First-principles data

Pb4Fe3 (C2/m, No. 12) by GGA-PBEsol -> density of states within about 0.4 eV of the Fermi energy 0.762 states/eV per atom, highest spin magnetic moment among all atomic sites 2.384 μB
Tl3AsS3 (R3m), -0.8% biaxial strain in the (0001) plane by vdW-DF-cx -> calculated direct band gap 0.660 eV